Computed values

- antifluorite K2Po, (111) face, 14.3-Å-thick slab: PET-MAD-S 1.6 (machine-learned potential) surface energy 0.18 J/m^2
- YScRhPt in P4mm, #99, (110) face, 11.7-Å-thick slab: r²SCAN+SOC surface energy 1.28 J/m^2
- ZrPtPd2 in Cmcm, #63, (001) face, 9.2-Å-thick slab: SOGGA (remark: doubtful: it includes the strain energy of another functional's geometry) surface energy 1.94 J/m^2
- Nb6Cu7 in R-3m, #166, (10-11) face, 4.2-Å-thick slab: HSE06 hybrid DFT (remark: doubtful: it includes the strain energy of another functional's geometry) surface energy 2.01 J/m^2
- CoTeO3 in Pnma, #62, (001) face, 10.5-Å-thick slab: GGA-PBEsol (remark: not the ground state) surface energy 0.63 J/m^2
- Mg3Ir2RhIn3 in P-62m, (10-10) surface, 6.6 Å film: SevenNet-0 (machine-learned potential) surface energy 1.17 J/m^2
- WMo2Ru3 in P-6m2, #187, (11-20) face, 4.1-Å-thick slab: r2SCAN meta-GGA surface energy 2.82 J/m^2
- Ti5VIr6 in Immm, #71, (001) face, 12.1-Å-thick slab: PET-OMat-S (machine-learned potential) surface energy 2.40 J/m^2
- Zr2Mo3Si4 in P21/c, #14, (010) face, 10.1-Å-thick slab: r²SCAN+SOC (remark: doubtful: it includes the strain energy of another functional's geometry) surface energy 2.36 J/m^2
- NaLi4NBr2 in R-3m, (11-20) surface, 7.6 Å film: DFT-LDA (remark: doubtful: it includes the strain energy of another functional's geometry) surface energy 0.41 J/m^2
- BaAlGeF in P4/nmm, #129, (101) face, 15.5-Å-thick slab: r2SCAN meta-GGA surface energy 0.71 J/m^2
- Rh3In in Pmmn, #59, (100) face, 4.5-Å-thick slab: rMS-RPBEl (remark: doubtful: it includes the strain energy of another functional's geometry) surface energy 1.35 J/m^2
- Mn2Pd3Au6 in C2/m, #12, (001) face, 9.8-Å-thick slab: r2SCAN meta-GGA surface energy 1.43 J/m^2
- ScSbSe in P4/nmm, (110) surface, 5.4 Å film: GGA-PBEsol surface energy 0.53 J/m^2
- TiTa2NbMo4 in R-3m, (11-20) surface, 9.0 Å film: MACE-MPA-0 (machine-learned potential) surface energy 2.55 J/m^2
- Au5Cu in P4/mmm, #123, (110) face, 4.0-Å-thick slab: GGA-PBEsol surface energy 1.31 J/m^2